Simulation summary

CaGe₄Sr (Immm) by r²SCAN -> plasma frequency 5.25 eV, rms Fermi velocity 9.12 ×10⁵ m/s, resistivity times mean free path 16.9 ×10⁻¹⁶ Ω m², lowest plasma frequency 3.67 eV, highest plasma frequency 6.77 eV, resistivity times mean free path along best axis 11.3 ×10⁻¹⁶ Ω m²
Ag₈Ca (I4/mmm) by r²SCAN -> plasma frequency 6.48 eV, rms Fermi velocity 9.56 ×10⁵ m/s, resistivity times mean free path 11.8 ×10⁻¹⁶ Ω m², lowest plasma frequency 6.32 eV, highest plasma frequency 6.78 eV, resistivity times mean free path along best axis 11.0 ×10⁻¹⁶ Ω m²
GaPtSc₂ (P2₁/m) by r²SCAN -> plasma frequency 3.16 eV, rms Fermi velocity 4.14 ×10⁵ m/s, resistivity times mean free path 21.8 ×10⁻¹⁶ Ω m², lowest plasma frequency 2.12 eV, highest plasma frequency 4.29 eV, resistivity times mean free path along best axis 12.6 ×10⁻¹⁶ Ω m²
C₃SSe₄Y₈ (R-3m) by r²SCAN -> plasma frequency 3.39 eV, rms Fermi velocity 6.42 ×10⁵ m/s, resistivity times mean free path 28.2 ×10⁻¹⁶ Ω m², lowest plasma frequency 3.13 eV, highest plasma frequency 3.51 eV, resistivity times mean free path along best axis 26.8 ×10⁻¹⁶ Ω m²
Cu₁₂Ga₂Zn₅ (C2/m) by r²SCAN -> plasma frequency 6.77 eV, rms Fermi velocity 9.42 ×10⁵ m/s, resistivity times mean free path 10.5 ×10⁻¹⁶ Ω m², lowest plasma frequency 6.27 eV, highest plasma frequency 7.23 eV, resistivity times mean free path along best axis 9.60 ×10⁻¹⁶ Ω m²
C₃Hf₅Sn₂ (R-3m) by r²SCAN -> plasma frequency 4.75 eV, rms Fermi velocity 7.59 ×10⁵ m/s, resistivity times mean free path 17.2 ×10⁻¹⁶ Ω m², lowest plasma frequency 3.04 eV, highest plasma frequency 5.40 eV, resistivity times mean free path along best axis 13.6 ×10⁻¹⁶ Ω m²
GaNZr₃ (Cmcm) by r²SCAN -> plasma frequency 3.83 eV, rms Fermi velocity 4.37 ×10⁵ m/s, resistivity times mean free path 15.4 ×10⁻¹⁶ Ω m², lowest plasma frequency 2.17 eV, highest plasma frequency 5.35 eV, resistivity times mean free path along best axis 8.42 ×10⁻¹⁶ Ω m²
Ba2Cu2Al (Immm) by r²SCAN -> plasma frequency 3.31 eV, rms Fermi velocity 3.86 ×10⁵ m/s, resistivity times mean free path 18.6 ×10⁻¹⁶ Ω m², lowest plasma frequency 2.54 eV, highest plasma frequency 4.16 eV, resistivity times mean free path along best axis 13.3 ×10⁻¹⁶ Ω m²
Ni₄Sc₁₁Zn₉ (Cmmm) by r²SCAN -> plasma frequency 2.82 eV, rms Fermi velocity 2.98 ×10⁵ m/s, resistivity times mean free path 20.7 ×10⁻¹⁶ Ω m², lowest plasma frequency 1.64 eV, highest plasma frequency 4.17 eV, resistivity times mean free path along best axis 10.8 ×10⁻¹⁶ Ω m²
CoRhSn₄ (I4/mcm) by r²SCAN -> plasma frequency 2.72 eV, rms Fermi velocity 3.65 ×10⁵ m/s, resistivity times mean free path 29.4 ×10⁻¹⁶ Ω m², lowest plasma frequency 2.60 eV, highest plasma frequency 2.78 eV, resistivity times mean free path along best axis 27.1 ×10⁻¹⁶ Ω m²
As₄HfNi₃PdTiZr (Pm) by r²SCAN -> plasma frequency 0.91 eV, rms Fermi velocity 2.03 ×10⁵ m/s, resistivity times mean free path 133 ×10⁻¹⁶ Ω m², lowest plasma frequency 0.71 eV, highest plasma frequency 1.10 eV, resistivity times mean free path along best axis 97.6 ×10⁻¹⁶ Ω m²
Ti2PdCu (I4/mmm) by r²SCAN -> plasma frequency 5.12 eV, rms Fermi velocity 4.49 ×10⁵ m/s, resistivity times mean free path 8.70 ×10⁻¹⁶ Ω m², lowest plasma frequency 5.07 eV, highest plasma frequency 5.23 eV, resistivity times mean free path along best axis 8.61 ×10⁻¹⁶ Ω m²
HfNb2Be9 (R-3m) by r²SCAN -> plasma frequency 3.19 eV, rms Fermi velocity 3.66 ×10⁵ m/s, resistivity times mean free path 19.5 ×10⁻¹⁶ Ω m², lowest plasma frequency 2.86 eV, highest plasma frequency 3.34 eV, resistivity times mean free path along best axis 17.5 ×10⁻¹⁶ Ω m²
IrNTi₃ (Cmcm) by r²SCAN -> plasma frequency 2.70 eV, rms Fermi velocity 3.29 ×10⁵ m/s, resistivity times mean free path 23.0 ×10⁻¹⁶ Ω m², lowest plasma frequency 2.02 eV, highest plasma frequency 3.14 eV, resistivity times mean free path along best axis 17.3 ×10⁻¹⁶ Ω m²
AlFeV₆ (Pm-3) by r²SCAN -> plasma frequency 2.87 eV, rms Fermi velocity 2.63 ×10⁵ m/s, resistivity times mean free path 16.9 ×10⁻¹⁶ Ω m², spin polarisation of current -26 %
MnRu₄Si₂V (R-3m) by r²SCAN -> plasma frequency 2.86 eV, rms Fermi velocity 3.42 ×10⁵ m/s, resistivity times mean free path 21.9 ×10⁻¹⁶ Ω m², lowest plasma frequency 2.51 eV, highest plasma frequency 3.02 eV, resistivity times mean free path along best axis 20.4 ×10⁻¹⁶ Ω m²
CaPd4ZnSn2 (R-3m) by r²SCAN -> plasma frequency 6.09 eV, rms Fermi velocity 8.25 ×10⁵ m/s, resistivity times mean free path 11.3 ×10⁻¹⁶ Ω m², lowest plasma frequency 5.18 eV, highest plasma frequency 6.49 eV, resistivity times mean free path along best axis 10.2 ×10⁻¹⁶ Ω m²
Pd9InGa2 (P4/mmm) by r²SCAN -> plasma frequency 4.64 eV, rms Fermi velocity 3.99 ×10⁵ m/s, resistivity times mean free path 10.8 ×10⁻¹⁶ Ω m², lowest plasma frequency 4.35 eV, highest plasma frequency 4.78 eV, resistivity times mean free path along best axis 10.3 ×10⁻¹⁶ Ω m²
AlRu₃Zr₂ (P4/mmm) by r²SCAN -> plasma frequency 4.99 eV, rms Fermi velocity 7.27 ×10⁵ m/s, resistivity times mean free path 14.9 ×10⁻¹⁶ Ω m², lowest plasma frequency 4.70 eV, highest plasma frequency 5.14 eV, resistivity times mean free path along best axis 14.4 ×10⁻¹⁶ Ω m²
Au₂LaSn₂ (P2₁/m) by r²SCAN -> plasma frequency 3.78 eV, rms Fermi velocity 5.91 ×10⁵ m/s, resistivity times mean free path 22.2 ×10⁻¹⁶ Ω m², lowest plasma frequency 3.43 eV, highest plasma frequency 3.99 eV, resistivity times mean free path along best axis 19.5 ×10⁻¹⁶ Ω m²
La₃P₅Sc (P6₃/mcm) by r²SCAN -> plasma frequency 4.00 eV, rms Fermi velocity 7.00 ×10⁵ m/s, resistivity times mean free path 23.1 ×10⁻¹⁶ Ω m², lowest plasma frequency 2.43 eV, highest plasma frequency 6.01 eV, resistivity times mean free path along best axis 11.1 ×10⁻¹⁶ Ω m²
Ir₃MnZr₄ (I4/mmm) by r²SCAN -> plasma frequency 3.82 eV, rms Fermi velocity 3.46 ×10⁵ m/s, resistivity times mean free path 12.9 ×10⁻¹⁶ Ω m², lowest plasma frequency 3.38 eV, highest plasma frequency 4.02 eV, resistivity times mean free path along best axis 11.5 ×10⁻¹⁶ Ω m²
AgPd2(PO4)2 (Fddd) by r²SCAN -> plasma frequency 0.91 eV, rms Fermi velocity 0.94 ×10⁵ m/s, resistivity times mean free path 68.6 ×10⁻¹⁶ Ω m², lowest plasma frequency 0.36 eV, highest plasma frequency 1.18 eV, resistivity times mean free path along best axis 48.1 ×10⁻¹⁶ Ω m²
Ba₂Pd₂Sr (Immm) by r²SCAN -> plasma frequency 2.54 eV, rms Fermi velocity 4.13 ×10⁵ m/s, resistivity times mean free path 34.1 ×10⁻¹⁶ Ω m², lowest plasma frequency 2.16 eV, highest plasma frequency 3.04 eV, resistivity times mean free path along best axis 24.3 ×10⁻¹⁶ Ω m²